Computed values

At the PBEsol level, KYPo2 in P63/mmc shows a lowest ω_opt(Γ) (< 0 if imaginary) of 23.21 1/cm, a ⟨ε∞⟩ of 8.190, a directionally averaged long-wavelength refractive index of 2.862 and a signed birefringence (nε − nω) of -0.526.